{"formula": "fluorinated monoclinic HfO2(-111) with a surface F density of 18.3 × 10¹⁴ cm⁻²", "case": "surface Hf atom (bonded to 4 F and 4 O; 2.2 Å below the adsorbate-free surface's top heavy atom) beside intact adsorbed hexafluoroacetylacetone (enol), coverage = 0.76/nm2", "xc": "r2SCAN ΔSCF on r2SCAN+rVV10 geometries", "remark": "its lab check passed, but had no case like this; the surface is metastable, as it has a lower form; a bond of the surface opens; less sure for a transition metal in a compound", "core-level Hf 4f7/2 binding-energy shift (relative to the substrate's own line) [eV]": 1.11, "initial-state part of the Hf 4f7/2 shift (relative to the substrate's own line) [eV]": 0.81, "final-state (screening) part of the Hf 4f7/2 shift (relative to the substrate's own line) [eV]": 0.30}